First-principles data

[transition-state theory on HSE06-D3(BJ)//r2SCAN+rVV10] amorphous Al2O3 surface with an OH density of 7.2 nm⁻², WF6 adsorbed on a full inhibitor layer of aniline (bound by aniline + OH* → C6H6N* + H2O; 4.5 per nm²), less one molecule per cell,, 1.11 nm² supercell, gas pressure 10 Pa (remark: not checked against measurements; one patch of a glass that a learned potential made; the slab has a lower form; with estimated vibrations): log10 of the equilibrium fractional coverage by the intact molecule, ignoring reactions (400 °C) = -8.9
[transition-state theory on r2SCAN+rVV10] amorphous SiO2 with 4.1 OH per nm², tetrakis(dimethylamido)hafnium adsorbed on a full inhibitor layer of dichlorodimethylsilane (bound by SiMe2Cl2 + H* → SiC2H6Cl* + HCl; 2.8 per nm²), less one molecule per cell,, 1.45 nm² cell, gas at 10 Pa (remark: not checked against measurements; one patch of a glass that a learned potential made; the slab has a lower form; with estimated vibrations): log10 of the equilibrium fractional coverage by the intact molecule, ignoring reactions (250 °C) = -8.3
[transition-state theory on optB88-vdW//r2SCAN+rVV10] bare (100) face of TiN, dicarbonyl(methylcyclopentadienyl)(nitrosyl)molybdenum adsorbed on a full inhibitor layer of acetylacetone (enol) (bound by Hacac → C5H7O2* + ½ H2; 3.4 per nm²), less one molecule per cell,, 1.78 nm² supercell, gas pressure 10 Pa (remark: not checked against measurements; it binds more strongly between the inhibitors; with estimated vibrations): log10 of the equilibrium fractional coverage by the intact molecule, ignoring reactions (250 °C) = -8.0
[transition-state theory on rev-vdW-DF2//r2SCAN+rVV10] W(110) (clean surface), MoCl5 adsorbed on a full inhibitor layer of HCOOH (bound by HCOOH → CHO2* + ½ H2; 7.4 per nm²), 1.48 nm² supercell, gas pressure 10 Pa (remark: not checked against measurements; with estimated vibrations): log10 of the equilibrium fractional coverage by the intact molecule, ignoring reactions (400 °C) = -2.1
[transition-state theory on rev-vdW-DF2//r2SCAN+rVV10] amorphous Si3N4 with 4.3 NH2 and 4.3 NH per 100 Å² of surface, tricarbonyl(1,3-cyclohexadiene)ruthenium adsorbed, 1.16 nm² supercell, gas pressure 10 Pa (remark: not checked against measurements; one patch of a glass that a learned potential made; the slab has a lower form): log10 of the equilibrium fractional coverage by the intact molecule, ignoring reactions (250 °C) = -8.0
[transition-state theory on rev-vdW-DF2//r2SCAN+rVV10] amorphous HfO2 surface with an OH density of 6.7 nm⁻², tris(dimethylamino)(methyl)silane adsorbed, 1.19 nm² supercell, gas pressure 10 Pa (remark: not checked against measurements; one patch of a glass that a learned potential made): log10 of the equilibrium fractional coverage by the intact molecule, ignoring reactions (250 °C) = -6.5
[transition-state theory on r2SCAN+rVV10] bare Ru(0001), bis(ethylcyclopentadienyl)ruthenium adsorbed on a full inhibitor layer of 2,2,6,6-tetramethyl-3,5-heptanedione (enol) (bound by Hthd → C11H19O2* + ½ H2; 1.9 per nm²), 1.57 nm² cell, gas at 10 Pa (remark: not checked against measurements; with estimated vibrations): log10 of the equilibrium fractional coverage by the intact molecule, ignoring reactions (250 °C) = -8.9
[transition-state theory on r2SCAN+rVV10] Mo(110) (clean surface), Mo(CO)6 adsorbed on a full inhibitor layer of pyrrole (bound by pyrrole → C4H4N* + ½ H2; 4.6 per nm²), 1.54 nm² supercell, gas pressure 10 Pa (remark: not checked against measurements; with estimated vibrations): log10 of the equilibrium fractional coverage by the intact molecule, ignoring reactions (250 °C) = -7.6